DFT results

## 1T-zirconium disulfide
r2SCAN+rVV10 results
ε_s: 30
expt.: static permittivity = 34.5 (in the basal plane, infrared reflectivity)

## rock salt lutetium monoselenide
r2SCAN results
calculated density: 9.57 g/cm^3
E_compound − E_competing phases: 48 meV per atom
cohesive energy E_c: 5.19 eV/atom
density of states at the Fermi level: 0.46 per eV per atom

## D022 TiAl3 [I4/mmm]
PBEsol results
ΔH_f: -0.4 eV/atom
expt.: formation enthalpy = -34 kcal/mol

## KAuO2 [Cmcm]
HSE06 results
calculated direct gap E_g^dir: 3.85 eV
calculated density: 5.65 g/cm^3
E_compound − E_competing phases: -120 meV per atom
expt.: KAuO2 (Pmmm): density = 7.06 g/cm³ (X-ray powder diffraction)

## MoMnRh2 [Pmma]
r2SCAN results
largest site-resolved magnetic moment: 3.75 μ_B
volume magnetization μ_0M: 0.00 T
absolute value of the spin polarization at E_F: 0.0 %
energy by which FM order is favored over the best competing order: -158 meV per magnetic atom

## strontium copper arsenide (SrCu2As2) [I4/mmm, no. 139]
r2SCAN results
cell volume per atom: 19 Å³/atom

## YScO3 [Pnma]
r2SCAN results
calculated bandgap energy: 5.1 eV
expt.: YScO3 (amorphous): band gap = 6.0 eV (film)

## α-BaCu2S2
HSE06 results
calculated direct gap E_g^dir: 2.03 eV
expt.: band gap = 2.3 eV (α)